crystal; space group; method; V/N [Å³/atom]
CuHgF4; I4/mcm, tetragonal; r2SCAN+U; 12.9
RbCrSnTe3; P21/m, monoclinic; r2SCAN+rVV10; 33.5
LaMgMnGe2; I-4m2; DFT (r2SCAN); 20.9
Hf2Al3Ge3; P-4m2, tetragonal; DFT (r2SCAN); 17.0